compound	system	functional	remark	shortest bond from adsorbate C to surface Sr [Å]	shortest bond from adsorbate Al to surface O [Å]	largest change in Al-C bond length on adsorption [Å]	largest change in C-H bond length on adsorption [Å]
AlMe3 adsorbed on bare tetragonal SrTiO3(001), SrO-ended	coverage 0.83 per nm², intact	r2SCAN+rVV10	the real surface's reconstruction is left out	2.87	1.77	0.069	0.011